With DFT-PBEsol, we obtain for Al$_2$Cu (space group #11) a density of electronic states g(E) within roughly 0.2 eV on either side of the Fermi level of 0.292 states/eV per atom, a ħω_p (directional average) of 7.700 eV and an orientation-averaged ρλ product of 9.061 10⁻¹⁶ Ω m².
With PET-MAD-S 1.6 (machine-learned potential), we obtain for AuNa$_3$ (space group #139) a volume of 23.9 Å³/atom.
Calculations on CuMg$_5$ (space group #189) with DFT-HSE06 yield a calculated band gap of 0.00 eV.
Calculations on NiYScSiO6 (space group R3) with TASK yield a max. atomic spin moment m$_s$ of 1.719 μB.
With HSE12s, we obtain for GeSi$_5$ (space group #44) (at 2 GPa) a calculated band gap of 1.04 eV.
Calculations on CdK$_2$S$_4$Sn (space group #5) with DFT-HSE06 yield a ΔH$_f$ of -0.96 eV atom⁻¹.
Calculations on ordered In$_{0.4}$Al$_{0.6}$P$_{0.8}$Sb$_{0.2}$ (space group #160) with DFT-HSE06 yield a calculated E$_g$^dir of 1.259 eV.
With DFT (LDA), we obtain for CaO$_8$Re$_2$ (space group #164) (remark: doubtful: it relaxed to a cell whose proportions differ from the given one's by over 8%; without LO-TO splitting) a maximum zone-center phonon frequency (no LO-TO splitting) of 1013 cm^-1.
Calculations on ordered InP$_{0.2}$Sb$_{0.8}$ (space group #82) with PBEsol+D3(BJ) yield a ΔH$_f$ of -0.01 eV atom⁻¹.
With PET-OMat-S (machine-learned potential), we obtain for HNaRb$_2$Te (space group #123) a G$_{Hill}$ of 9.87 GPa, a Young's modulus (Voigt–Reuss–Hill average) of 24.42 GPa, an elastic constant C$_{11}$ of 34.38 GPa, an elastic constant C$_{12}$ of 0.36 GPa, an elastic constant C$_{13}$ of 10.71 GPa and an elastic constant C$_{33}$ of 27.32 GPa.
Calculations on Pd$_3$Zn (space group #221) (+1.5% biaxial strain in the (001) plane) with PET-OMAD-S (machine-learned potential) yield an energy difference ΔE with respect to the unstrained lattice of 0.731 meV/atom and an average in-plane stress (σ$_{xx}$ + σ$_{yy}$)/2 (tensile > 0) of 0.531 GPa.
Calculations on CaCu$_2$NSi$_2$ (space group #139) with DFT-HSE06 yield a frequency of the lowest Γ-point optical mode (negative values denote imaginary frequencies) of 120.0 cm^-1.